Simulation summary

amorphous SiO2 with a surface OH density of 4.1 nm⁻², etch step (*O)3SiF + HBr(g) → (*O)2SiBrF + *OH (HBr breaking the Si-O back bond), at the Si atom initially bonded to one F (1.58 Å) and three O (1.60, 1.61, 1.63 Å), 1.63 Å bond cleaved, 1.45 nm² surface cell / HSE06-D3(BJ)//r²SCAN+rVV10 with a CCSD(T) cluster correction (remark: r2SCAN+rVV10 missed its lab check on barriers; one patch of a glass that a learned potential made; one site of one small amorphous model; the reference surface relaxed to a lower form; the surface is metastable, as it has a lower form) / forward barrier from the adsorbed state: 1.49 eV / transition-state energy relative to the separated reactants: 1.17 eV / reverse activation energy: 1.70 eV / effective activation energy E_a,eff (greatest rise from any state to any later state): 1.49 eV
hydrogen-passivated silicon (111) surface outside the reaction site, reaction Si3H8(g) → SiH(SiH3)2* + H* (dissociative adsorption) at two neighbouring top atoms (bare Si and bare Si), surface supercell of 1.15 nm² / RPBE//r²SCAN+rVV10 (remark: r2SCAN+rVV10 missed its lab check on barriers; a lower path may exist) / E_a (relative to the adsorbed state): 0.15 eV / transition-state energy relative to the separated reactants: 0.30 eV / reverse activation energy: 2.19 eV / ΔE‡_overall, largest rise from any state to a subsequent one: 0.30 eV